Simulation summary

Calculations on Na₂BaNpBr₈ (space group #10) with r²SCAN+rVV10 shifted to the HSE06 gap yield a static index of refraction (electronic only) of 1.81, an ε_∞ of 3.27, an index of refraction at 589 nm of 1.89, a long-wavelength birefringence of 0.044, an optical birefringence at 589 nm of 0.030 and an absorption threshold for vertical transitions at α = 1 μm⁻¹ of 2.33 eV. Calculations on CsHg2MnBr8 (space group P-1) with r²SCAN+U+rVV10 shifted to the HSE06 gap yield a static index of refraction (electronic only) of 2.20, an ε_∞ of 4.85, an index of refraction at 589 nm of 2.20, a long-wavelength birefringence of 0.205, an optical birefringence at 589 nm of 1.044 and an absorption threshold for vertical transitions at α = 1 μm⁻¹ of 1.49 eV. With r²SCAN shifted to the HSE06 gap, we obtain for LiCuUS₄ (space group #44) a static index of refraction (electronic only) of 2.95, an ε_∞ of 8.71, an index of refraction at 589 nm of 3.07, a long-wavelength birefringence of 0.444, an optical birefringence at 589 nm of 0.469 and an absorption threshold for vertical transitions at α = 1 μm⁻¹ of 1.49 eV. Calculations on NaBa₂CeSe₄ (space group #10) with r²SCAN+rVV10 shifted to the HSE06 gap yield a static index of refraction (electronic only) of 2.17, an ε_∞ of 4.72, an index of refraction at 589 nm of 2.27, a long-wavelength birefringence of 0.071, an optical birefringence at 589 nm of 0.092 and an absorption threshold for vertical transitions at α = 1 μm⁻¹ of 3.70 eV. Calculations on RbAg2BrCl2 (space group P21/m) with r²SCAN+rVV10 shifted to the HSE06 gap yield a static index of refraction (electronic only) of 1.87, an ε_∞ of 3.49, an index of refraction at 589 nm of 1.92, a long-wavelength birefringence of 0.037, an optical birefringence at 589 nm of 0.053 and an Abbe no. of 20. With r²SCAN shifted to the HSE06 gap, we obtain for CuScW2O8 (space group C2/c) a static index of refraction (electronic only) of 2.58, an ε_∞ of 6.67, an index of refraction at 589 nm of 3.34, a long-wavelength birefringence of 0.313, an optical birefringence at 589 nm of 0.737 and an absorption threshold for vertical transitions at α = 1 μm⁻¹ of 2.06 eV. Calculations on Ba₂ScUO₆ (space group #225) with r²SCAN+U shifted to the HSE06 gap yield a static index of refraction (electronic only) of 2.02, an ε_∞ of 4.10, an index of refraction at 589 nm of 2.06, an Abbe no. of 36, an absorption threshold for vertical transitions at α = 1 μm⁻¹ of 5.43 eV and a calculated absorption onset relative to the band gap of 1.40 eV. With r²SCAN+rVV10 shifted to the HSE06 gap, we obtain for C₂H₉N₄NaO₃S (space group #2) a static index of refraction (electronic only) of 1.66, an ε_∞ of 2.76, an index of refraction at 589 nm of 1.69, a long-wavelength birefringence of 0.248, an optical birefringence at 589 nm of 0.273 and an Abbe no. of 33. Calculations on Na₄Se₃S (space group #156) with r²SCAN shifted to the HSE06 gap yield a static index of refraction (electronic only) of 2.14, an ε_∞ of 4.57, an index of refraction at 589 nm of 2.27, a long-wavelength birefringence of 0.534, an optical birefringence at 589 nm of 0.860 and an absorption threshold for vertical transitions at α = 1 μm⁻¹ of 1.61 eV. Calculations on TlPmMgBr₆ (space group #163) with r²SCAN+rVV10 shifted to the HSE06 gap yield a static index of refraction (electronic only) of 1.90, an ε_∞ of 3.60, an index of refraction at 589 nm of 1.95, a long-wavelength birefringence of 0.016, an optical birefringence at 589 nm of 0.016 and an Abbe no. of 23. Calculations on hexagonal tungsten disilicide with r²SCAN shifted to the HSE06 gap yield a static index of refraction (electronic only) of 4.89, an ε_∞ of 23.9, an index of refraction at 589 nm of 5.88, a long-wavelength birefringence of 0.067, an optical birefringence at 589 nm of 0.834 and an absorption threshold for vertical transitions at α = 1 μm⁻¹ of 1.23 eV. As measured, WSi2 (C11b, I4/mmm) has a refractive index of 3.369 (single crystal, at 400 nm, along c, reflectivity and ellipsometry). With r²SCAN+rVV10 shifted to the HSE06 gap, we obtain for RbKRuCl6 (space group P312) a static index of refraction (electronic only) of 1.79, an ε_∞ of 3.19, an index of refraction at 589 nm of 1.85, a long-wavelength birefringence of 0.030, an optical birefringence at 589 nm of 0.045 and an absorption threshold for vertical transitions at α = 1 μm⁻¹ of 2.51 eV. Calculations on Ba6N3H2Cl (space group P-3m1) with r²SCAN+rVV10 shifted to the HSE06 gap yield a static index of refraction (electronic only) of 2.32, an ε_∞ of 5.37, an index of refraction at 589 nm of 2.60, a long-wavelength birefringence of 0.006, an optical birefringence at 589 nm of 0.013 and an absorption threshold for vertical transitions at α = 1 μm⁻¹ of 2.28 eV. Calculations on barium fluorosilicate (space group #166) with r²SCAN shifted to the HSE06 gap yield a static index of refraction (electronic only) of 1.45, an ε_∞ of 2.11, an index of refraction at 589 nm of 1.46, a long-wavelength birefringence of 0.008, an optical birefringence at 589 nm of 0.008 and an Abbe no. of 120. Calculations on Cs₃CeEr₃Se₈ (space group #166) with r²SCAN+rVV10 shifted to the HSE06 gap yield a static index of refraction (electronic only) of 2.28, an ε_∞ of 5.19, an index of refraction at 589 nm of 2.53, a long-wavelength birefringence of 0.171, an optical birefringence at 589 nm of 0.355 and an absorption threshold for vertical transitions at α = 1 μm⁻¹ of 2.29 eV. With r²SCAN shifted to the HSE06 gap, we obtain for Pr₂Ge₂O₇ (space group #1) a static index of refraction (electronic only) of 1.86, an ε_∞ of 3.45, an index of refraction at 589 nm of 1.88, a long-wavelength birefringence of 0.033, an optical birefringence at 589 nm of 0.035 and an Abbe no. of 48.